Computed values

## eitelite Na₂MgC₂O₆
LAK results
elastic constant C33: 118 GPa
elastic constant C44: 28.3 GPa
elastic constant C66: 74.3 GPa